DFT results

According to RPBE//rev-vdW-DF2, the reaction Si(CH3)(OH)* → SiCH3* + OH* on W(110) (remark: not checked against measurements) has an energy of reaction with all species adsorbed separately of -0.63 eV. According to r²SCAN+rVV10, the reaction Si-CH3 + H2S → Si-SH + CH4 of one molecule with one Si-CH3 bond in hydrogenated amorphous silicon carbonitride (SiCN:H) with 39% H (modelled as Si36N22C28H54) (lowest found in a search over such bonds) (remark: this method missed its lab check on reaction energies; the glass is a bond-switching model) has an energy of reaction (referenced to the free gas and pristine glass, with the byproduct desorbed to the gas phase, negative when favorable) of -1.04 eV. At the HSE06-D3(BJ)//r²SCAN+rVV10 level, the etch step (*AsF)(*F)GaF2 → the surface without it + GaF3(g) (GaF3 leaving; once the site has reacted with 3 F2) on clean GaAs(110) surface (surface area of 1.35 nm² per cell) (remark: not checked against measurements) shows a reaction energy to the separated products of 1.51 eV. At the rev-vdW-DF2//r²SCAN+rVV10 level, the reaction As (adatom) + Si (top layer) → As (top layer) + Si (adatom) (an adatom's exchange into the top layer) on biaxially strained (+3.0%) clean Si(001)-(2×1) (A = 2.51 nm² per surface cell) (remark: not checked against measurements; a bare dimer is flat rather than buckled in some state; a structure isn't fully relaxed; its electronic state is in doubt; on this stretched face a flat dimer may be lower) shows an energy change of the reaction of -0.22 eV. At the rev-vdW-DF2 level, the reaction Al(CH3)2ClI* → Al(CH3)2I* + Cl* on Al-terminated θ-CuAl2(001) (remark: this method puts whole depositions too far uphill) shows an energy of reaction with all species adsorbed separately of -0.02 eV. At the HSE06-D3(BJ)//r²SCAN+rVV10 level, the reaction Hf(NMe2)4 → HfC8H24N4(H)* (in which the surface's O-H bond parts, with what it took from the surface in brackets; Hf(NMe2)4 = tetrakis(dimethylamido)hafnium) at a full inhibitor layer of ethanethiol (bound by EtSH + OH* → C2H5S* + H2O; 3.3 per nm²), less one molecule per cell, on amorphous HfO2 with 6.7 OH per nm² (1.19 nm² cell) (remark: not checked against measurements; one patch of a glass that a learned potential made) shows a reaction energy with the products still adsorbed, referenced to the separated reactants of -2.10 eV. At the r²SCAN+rVV10//rev-vdW-DF2 level, CH3NH(ads) → CH3N(ads) + H(ads) on Si-terminated RhSi(011) (MnP type, axes b < a < c) (remark: not checked against measurements) shows an energy of reaction with all species adsorbed separately of 1.19 eV. At the RPBE//rev-vdW-DF2 level, the surface reaction H2O(ads) + Cl(ads) → HCl(ads) + OH(ads) on Mo/N-terminated β-Mo2N(001) (remark: not checked against measurements) shows an energy of reaction with all species adsorbed separately of 1.32 eV.